DFT results

Cs4K4CrO5(N3)3F (P1), (011) facet, NSP calculation by r²SCAN+rVV10 -> surface energy 0.27 J/m2
Tl6SeS2 (P31m), (10-10) facet by r²SCAN+rVV10 -> surface energy 0.42 J/m2
Zr2Os3Zn (P6_3/mmc), (11-20) facet by DFT (r2SCAN) -> surface energy 2.26 J/m2
FeBrCl2 (C2/c), (110) facet by r²SCAN+U+rVV10 -> surface energy 0.10 J/m2
Cs2Te (I-42d), (211) facet by r²SCAN+rVV10 -> surface energy 0.21 J/m2
CuCrS2 (R3m), (10-17) facet by DFT (r2SCAN) (remark: may be polar) -> surface energy 0.79 J/m2
double perovskite Cs2CuSbCl6, (210) facet by DFT (r2SCAN) (remark: perhaps lowered by a distortion) -> surface energy 0.16 J/m2
Zr6Ta2NbC2N7 (R-3m), (10-11) facet by DFT (r2SCAN) -> surface energy 2.21 J/m2
MnAl9Si2 (P-3m1), (0001) facet by DFT (r2SCAN) -> surface energy 0.80 J/m2
Ni2FeCrO5 (C2/m), (100) surface by r²SCAN+U -> surface energy 1.07 J/m2
Ca2MnNbO6 (P1), (01-1) facet by DFT (r2SCAN) -> surface energy 1.20 J/m2
V6InGa (P4/mmm), (001) facet by DFT (r2SCAN) -> surface energy 2.26 J/m2
Co5Al4Si (P4/mmm), (001) facet by DFT (r2SCAN) -> surface energy 2.56 J/m2
CoNiAs (Amm2), (131) facet by DFT (r2SCAN) -> surface energy 1.07 J/m2
ScRe2CoB3 (Cmcm), (130) facet by DFT (r2SCAN) -> surface energy 2.38 J/m2
Nb2Fe (I4/mmm), (101) facet by DFT (r2SCAN) -> surface energy 2.72 J/m2
BeGa2S4 (I-4), (100) facet by DFT (r2SCAN) -> surface energy 0.62 J/m2
InGe2As (I-42d), (116) facet by DFT (r2SCAN) -> surface energy 0.61 J/m2
Ag6SnF12 (R-3), (21-31) facet by DFT (r2SCAN) -> surface energy 0.30 J/m2
InAl3N4 (Cm), (010) facet by DFT (r2SCAN) -> surface energy 1.96 J/m2
Cr2UO6 (P-31m), (11-22) facet by DFT (r2SCAN) -> surface energy 1.50 J/m2
TiMo2Mn2Ru4Zn2Sb (I4/mmm), (001) facet by DFT (r2SCAN) -> surface energy 2.03 J/m2
Y2CrNiSi4 (Pmmn), (101) surface by DFT (r2SCAN) -> surface energy 1.63 J/m2
CaY2O4 (I-42d), (321) facet by DFT (r2SCAN) -> surface energy 1.32 J/m2
Na6BaI8 (Fm-3m), (210) facet by DFT (r2SCAN) -> surface energy 0.20 J/m2
Li3In3Sn5 (P-43m), (211) facet by r²SCAN+rVV10 -> surface energy 0.72 J/m2
RbF (Pm-3m), (111) facet by DFT (r2SCAN) -> surface energy 0.33 J/m2
TcNi2B2 (Pmmn), (112) facet, NSP calculation by DFT (r2SCAN) -> surface energy 2.25 J/m2
Na2SiO3 (Cmc2_1), (100) facet by DFT (r2SCAN) -> surface energy 0.48 J/m2
IrSi (P2_13), (100) facet by DFT (r2SCAN) -> surface energy 1.43 J/m2
CrFe2P3 (P2_1/c), (11-1) facet by DFT (r2SCAN) -> surface energy 1.42 J/m2
CdSe (I432), (411) facet by r²SCAN+rVV10 -> surface energy 0.21 J/m2